First-principles data

[learned potential, on a structure that it relaxed and DFT didn't] (01-12) ScTa2C3 surface [P-3m1], slab: large: machine-learning force field (MLFF) adsorption energy ΔE_ads of H at a geometry relaxed only with the MLFF = -0.53 eV
[learned potential, on a structure that it relaxed and DFT didn't] (001) Nb3O7 surface [C2/m], slab: large: machine-learning force field (MLFF) adsorption energy ΔE_ads of H at a geometry relaxed only with the MLFF = 0.40 eV
[learned potential, on a structure that it relaxed and DFT didn't] (0001) Hf4Ge2N3 surface [P-3m1], slab: large: machine-learning force field (MLFF) adsorption energy ΔE_ads of H at a geometry relaxed only with the MLFF = -0.12 eV, adsorption energy of OH predicted by a machine-learned interatomic potential on its own optimized structure, with no DFT optimization = -0.01 eV, E_ads(H) − E_ads(OH) (ML potential energies and geometry, not DFT-relaxed) = -0.12 eV
[learned potential, on a structure that it relaxed and DFT didn't] (10-10) MgTa5N6 surface [P63/mmc], slab: large: machine-learning force field (MLFF) adsorption energy ΔE_ads of H at a geometry relaxed only with the MLFF = -1.21 eV, machine-learning force field (MLFF) adsorption energy ΔE_ads of S at a geometry relaxed only with the MLFF = -4.13 eV, ΔE_H* − ΔE_S* (ML potential, geometry relaxed by the same potential and not by DFT) = 2.92 eV
[learned potential, on a structure that it relaxed and DFT didn't] (10-10) Zr3V2Sn3N surface [P63/mcm], slab: large: machine-learning force field (MLFF) adsorption energy ΔE_ads of H at a geometry relaxed only with the MLFF = -0.92 eV
[learned potential, on a structure that it relaxed and DFT didn't] Ti4C3N [R-3m], (01-18) surface: machine-learning force field (MLFF) adsorption energy ΔE_ads of H at a geometry relaxed only with the MLFF = -0.29 eV, machine-learning force field (MLFF) adsorption energy ΔE_ads of N at a geometry relaxed only with the MLFF = 0.23 eV, ΔE_H* − ΔE_N* (ML potential, geometry relaxed by the same potential and not by DFT) = -0.51 eV
[learned potential, on a structure that it relaxed and DFT didn't] (001) MoMn7As4 surface [P4mm], slab: large: machine-learning force field (MLFF) adsorption energy ΔE_ads of H at a geometry relaxed only with the MLFF = -0.25 eV, machine-learning force field (MLFF) adsorption energy ΔE_ads of N at a geometry relaxed only with the MLFF = 0.34 eV, ΔE_H* − ΔE_N* (ML potential, geometry relaxed by the same potential and not by DFT) = -0.58 eV
[learned potential, on a structure that it relaxed and DFT didn't] (101) L10 PtZn surface: machine-learning force field (MLFF) adsorption energy ΔE_ads of H at a geometry relaxed only with the MLFF = -0.42 eV, machine-learning force field (MLFF) adsorption energy ΔE_ads of S at a geometry relaxed only with the MLFF = -1.06 eV, ΔE_H* − ΔE_S* (ML potential, geometry relaxed by the same potential and not by DFT) = 0.63 eV
[learned potential, on a structure that it relaxed and DFT didn't] (113) Ti3ZnGa8 surface [P4/mmm], slab: large: machine-learning force field (MLFF) adsorption energy ΔE_ads of H at a geometry relaxed only with the MLFF = -0.11 eV, machine-learning force field (MLFF) adsorption energy ΔE_ads of N at a geometry relaxed only with the MLFF = -0.14 eV, ΔE_H* − ΔE_N* (ML potential, geometry relaxed by the same potential and not by DFT) = 0.03 eV
[learned potential, on a structure that it relaxed and DFT didn't] (100) Ag2In8As7Te3 surface [Cm], slab: large: machine-learning force field (MLFF) adsorption energy ΔE_ads of H at a geometry relaxed only with the MLFF = -0.15 eV, machine-learning force field (MLFF) adsorption energy ΔE_ads of Cl at a geometry relaxed only with the MLFF = -0.26 eV, ΔE_H* − ΔE_Cl* (ML potential, geometry relaxed by the same potential and not by DFT) = 0.11 eV
[learned potential, on a structure that it relaxed and DFT didn't] (001) Zr2RuPd2 surface [I4/mmm]: machine-learning force field (MLFF) adsorption energy ΔE_ads of H at a geometry relaxed only with the MLFF = -0.31 eV, adsorption energy of OH predicted by a machine-learned interatomic potential on its own optimized structure, with no DFT optimization = -0.66 eV, E_ads(H) − E_ads(OH) (ML potential energies and geometry, not DFT-relaxed) = 0.35 eV
[learned potential, on a structure that it relaxed and DFT didn't] (0001) KNb12C8Se8 surface [P-3m1]: machine-learning force field (MLFF) adsorption energy ΔE_ads of H at a geometry relaxed only with the MLFF = 0.95 eV, adsorption energy of OH predicted by a machine-learned interatomic potential on its own optimized structure, with no DFT optimization = 1.70 eV, adsorption energy of H2O predicted by a machine-learned interatomic potential on its own optimized structure, with no DFT optimization = -0.78 eV
[learned potential, on a structure that it relaxed and DFT didn't] (110) Mn3CoAs3 surface [Pnma], slab: large: machine-learning force field (MLFF) adsorption energy ΔE_ads of H at a geometry relaxed only with the MLFF = -0.47 eV, machine-learning force field (MLFF) adsorption energy ΔE_ads of S at a geometry relaxed only with the MLFF = -1.64 eV, ΔE_H* − ΔE_S* (ML potential, geometry relaxed by the same potential and not by DFT) = 1.18 eV
[learned potential, on a structure that it relaxed and DFT didn't] Ta2MoN5 [Cmcm], (110) surface: machine-learning force field (MLFF) adsorption energy ΔE_ads of H at a geometry relaxed only with the MLFF = -0.65 eV, adsorption energy of OH predicted by a machine-learned interatomic potential on its own optimized structure, with no DFT optimization = -0.70 eV, E_ads(H) − E_ads(OH) (ML potential energies and geometry, not DFT-relaxed) = 0.05 eV
[learned potential, on a structure that it relaxed and DFT didn't] MgRu [P4/nmm], (001) surface: machine-learning force field (MLFF) adsorption energy ΔE_ads of H at a geometry relaxed only with the MLFF = -0.09 eV, adsorption energy of CO predicted by a machine-learned interatomic potential on its own optimized structure, with no DFT optimization = -0.23 eV, E_ads(H) − E_ads(CO) (ML potential energies and geometry, not DFT-relaxed) = 0.14 eV
[learned potential, on a structure that it relaxed and DFT didn't] Mn3Pd2 [C2/m], (510) surface: machine-learning force field (MLFF) adsorption energy ΔE_ads of H at a geometry relaxed only with the MLFF = -0.50 eV
[learned potential, on a structure that it relaxed and DFT didn't] (031) OsPd8Au3Sn12 surface [P2/m]: machine-learning force field (MLFF) adsorption energy ΔE_ads of H at a geometry relaxed only with the MLFF = -0.35 eV, machine-learning force field (MLFF) adsorption energy ΔE_ads of S at a geometry relaxed only with the MLFF = -0.66 eV, ΔE_H* − ΔE_S* (ML potential, geometry relaxed by the same potential and not by DFT) = 0.31 eV
[learned potential, on a structure that it relaxed and DFT didn't] (0001) Ta5N6 surface [P63/mcm], slab: large: machine-learning force field (MLFF) adsorption energy ΔE_ads of H at a geometry relaxed only with the MLFF = -1.41 eV, machine-learning force field (MLFF) adsorption energy ΔE_ads of N at a geometry relaxed only with the MLFF = -0.09 eV, ΔE_H* − ΔE_N* (ML potential, geometry relaxed by the same potential and not by DFT) = -1.32 eV
[learned potential, on a structure that it relaxed and DFT didn't] (001) Zr3Ru2Ag2 surface [I4/mmm], slab: large: machine-learning force field (MLFF) adsorption energy ΔE_ads of H at a geometry relaxed only with the MLFF = -0.11 eV, adsorption energy of CO predicted by a machine-learned interatomic potential on its own optimized structure, with no DFT optimization = -0.17 eV, E_ads(H) − E_ads(CO) (ML potential energies and geometry, not DFT-relaxed) = 0.05 eV
[learned potential, on a structure that it relaxed and DFT didn't] ZrCuGe2 [P4/nmm], (001) surface, slab: large: machine-learning force field (MLFF) adsorption energy ΔE_ads of H at a geometry relaxed only with the MLFF = -0.43 eV, adsorption energy of OH predicted by a machine-learned interatomic potential on its own optimized structure, with no DFT optimization = -1.72 eV, E_ads(H) − E_ads(OH) (ML potential energies and geometry, not DFT-relaxed) = 1.29 eV
[learned potential, on a structure that it relaxed and DFT didn't] (10-12) Mn3Co2As5 surface [P63/mmc], slab: large: machine-learning force field (MLFF) adsorption energy ΔE_ads of H at a geometry relaxed only with the MLFF = -0.15 eV, machine-learning force field (MLFF) adsorption energy ΔE_ads of S at a geometry relaxed only with the MLFF = -0.49 eV, ΔE_H* − ΔE_S* (ML potential, geometry relaxed by the same potential and not by DFT) = 0.34 eV
[learned potential, on a structure that it relaxed and DFT didn't] (100) Hf3PdSb7 surface [Pnma]: machine-learning force field (MLFF) adsorption energy ΔE_ads of H at a geometry relaxed only with the MLFF = -0.11 eV, machine-learning force field (MLFF) adsorption energy ΔE_ads of N at a geometry relaxed only with the MLFF = -0.54 eV, ΔE_H* − ΔE_N* (ML potential, geometry relaxed by the same potential and not by DFT) = 0.42 eV
[learned potential, on a structure that it relaxed and DFT didn't] (001) Mn3N surface [P4/nmm]: machine-learning force field (MLFF) adsorption energy ΔE_ads of H at a geometry relaxed only with the MLFF = 0.01 eV, adsorption energy of OH predicted by a machine-learned interatomic potential on its own optimized structure, with no DFT optimization = 0.35 eV, E_ads(H) − E_ads(OH) (ML potential energies and geometry, not DFT-relaxed) = -0.34 eV
[learned potential, on a structure that it relaxed and DFT didn't] (0001) Zr3Pt2N2 surface [R-3m]: machine-learning force field (MLFF) adsorption energy ΔE_ads of H at a geometry relaxed only with the MLFF = -0.27 eV